## normal Si-O bond in the near-interface region of SiO₂ on Si-strained Si₀.₇₅Ge₀.₂₅(001), 0.8 Å into the amorphous SiO2 from interface 1, total charge 0, reaction: among the atoms of Si-O + HCl, a step that breaks Cl-H and forms Si-Cl and O-H
r²SCAN results
remark: one path at one site in one model; not checked against measurements
energy change from the isolated neutral site and gaseous HCl to the initial state: 0.57 eV
final-state energy on the reaction path, measured from the unreacted neutral site and isolated HCl: 1.80 eV

## normal As–As bond in the vicinity of the In₀.₅Ga₀.₅As(001)/Al₂O₃ interface (In₀.₅Ga₀.₅As with As termination), 1.2 Å into the In0.5Ga0.5As from interface 1, the upper As-terminated (001) face of In0.5Ga0.5As against Al2O3, total charge 0, reaction: among the atoms of As-As + HCl, a step that breaks As-As and As-H and forms As-As and As-H
HISS results
remark: one path at one site in one model; not checked against measurements
energy change from the isolated neutral site and gaseous HCl to the initial state: -0.83 eV
final-state energy on the reaction path, measured from the unreacted neutral site and isolated HCl: -1.66 eV

## normal Si-Si bond in the near-interface region of SiO₂ on (001)-oriented Si (model 2), 1.9 Å into the Si from interface 1, total charge 0, reaction: Si-Si + HCl → Si-Cl + H-Si
HISS results
remark: one path at one site in one model; not checked against measurements
energy change from the isolated neutral site and gaseous HCl to the initial state: 0.73 eV
transition-state energy relative to the isolated neutral site and gas-phase HCl: 1.77 eV
final-state energy on the reaction path, measured from the unreacted neutral site and isolated HCl: 0.08 eV

## regular Si–O bond near the interface of a HfO₂/SiO₂/Si₀.₇₅Ge₀.₂₅(001) stack (Si₀.₇₅Ge₀.₂₅ strained to Si), 0.5 Å into the amorphous SiO2 from interface 1, the upper (001) face of Si0.75Ge0.25 against SiO2, total charge 0, reaction: Si-O + HCl → Si-Cl + H-O
HSE results
remark: one path at one site in one model; an end point may not be fully relaxed; not checked against measurements
energy change from the isolated neutral site and gaseous HCl to the initial state: 0.78 eV
transition-state energy relative to the isolated neutral site and gas-phase HCl: 1.44 eV
final-state energy on the reaction path, measured from the unreacted neutral site and isolated HCl: 0.78 eV

## regular Si–O bond near the SiO₂/GaN interface on the polar faces, 1.3 Å into the amorphous SiO2 from interface 1, the Ga face, (0001), of GaN against SiO2, total charge 0, reaction: among the atoms of Si-O + HCl, a step that breaks O-H and forms O-H
HSE results
remark: one path at one site in one model; not checked against measurements
energy change from the isolated neutral site and gaseous HCl to the initial state: -1.00 eV
final-state energy on the reaction path, measured from the unreacted neutral site and isolated HCl: -1.20 eV